Simulation summary

Crystal; Symmetry; Case; Theory; Remark; Substitution energy [eV]
W2C; P-31m; Sb substituting for W, 1 in 18; HSE06; -; 4.20
Ba3Fe2NbO9; P-3m1, #164; point defect Rh_Fe, 1 in 4; WC; doubtful: it includes the strain energy of another functional's geometry; 1.38
AsGa2In4P5; Cm, #8; point defect S_P (site 2 of 5), 1 in 15; HSE06; doubtful; 0.57
nickel diphosphide; Pnnm, #58; point defect Pt_Ni, 1 in 8; MS1; doubtful: it includes the strain energy of another functional's geometry; -0.70
Al3Au2Hf2RhZr; Amm2, #38; point defect Ta_Zr, 1 in 4; r2SCAN+D3(BJ)-ATM; -; 1.47
Ag3Ca2O6Ru; C2/m, #12; point defect Hg_Ag (3-fold site), 1 in 9; PBEsol; not the ground state; -0.45
GeLa2Zn3; Pmm2, #25; point defect Ag_Zn (next to 2 Ge and 1 Zn), 1 in 12; HSE06; -; 0.27
Cu2GeMgTe4; I-42m, #121; point defect Pb_Cu, 1 in 10; r²SCAN; doubtful; 0.84
LaNbOP; P4/nmm, #129; point defect N_O, 1 in 8; WC; doubtful: it includes the strain energy of another functional's geometry; 4.27
SrBi2O4; C2/m; H substituting for O (site 3 of 4), 1 in 16; MACE-MPA-0+D3(BJ) (machine-learned potential); -; 3.32
rhombohedral barium bismuthate; -; point defect Hf_Ba, 1 in 8; PET-OMat-S (machine-learned potential); -; -2.25
As7GaIn6; Cm, #8; point defect Sn_In (site 6 of 6), 1 in 18; r²SCAN; doubtful; 0.94